DFT (PBEsol) gives the copper tantalum sulfide CuTaS₃ (Pnma) (ε_biax = -2% in the (001) plane) a strain-induced change in total energy of 6.375 meV/atom and a mean in-plane normal stress in the tension-positive convention of -2.634 GPa.

PET-OMat-S (machine-learned potential) predicts that the Ni-In-Ga-Sn compound Ni₄InGaSn₂ (Pmmm) has a ΔEf of -0.11 eV/atom.

DFT-LDA predicts that a sheet of In2 S1 Se1 (in-plane uniaxial ε = +2%, ⊥ shortest lattice translation) (remark: doubtful) has a hole effective mass (harmonic mean over directions) of 2.877 m_0.

PET-OMat-S (machine-learned potential) gives wurtzite AlN (P63mc) (-0.75% uniaxial strain along [11-20]) a strain-induced change in total energy of 0.620 meV/atom and a tension-positive uniaxial stress of -2.495 GPa.

SevenNet-l3i5 (machine-learned potential) predicts that KLaSn2O6 (I-42m) has an average volume per atom of 13.7 Å³/atom.

PET-OMat-S+D3(BJ) (machine-learned potential) gives the bismuth niobium bromide BiNbBr₈ (C2/m) (ε_biax = -0.75% in the (001) plane) an average volume per atom of 32.2 Å³/atom.

r²SCANh predicts that the niobium bismuth oxide NbBiO₅ (Cc) has a theoretical electronic band gap of 1.63 eV.

PET-MAD-S 1.6+D3(BJ) (machine-learned potential) predicts that a sheet of CdPSe3 (remark: without LO-TO splitting) has a highest optical phonon frequency at Γ of 455 cm⁻¹.

DFT (PBEsol) predicts that tungsten trioxide (P4̄2₁m) (remark: doubtful: it includes the strain energy of another functional's geometry) has a ΔEf of -2.20 eV/atom. As measured, WO3 (P21/c) has a formation enthalpy of -195.7 kcal/mol (298 K).

DFT-LDA predicts that the tantalum tungsten oxide Ta₃WO₈ (P2/m) has a ΔEf of -2.86 eV/atom.

DFT (PBE) predicts that a sheet of cadmium zinc chloride CdZnCl₄ has an average two-dimensional elastic modulus E2D of 27.47 N/m.

DFT (PBE) gives magnesium metagermanate (R3̄) (at the lattice parameters of MgTiO₃) a G_VRH of 80.98 GPa, a VRH Young's modulus of 202.4 GPa, a c11 of 291.4 GPa, a c12 of 103.1 GPa and a c13 of 49.87 GPa.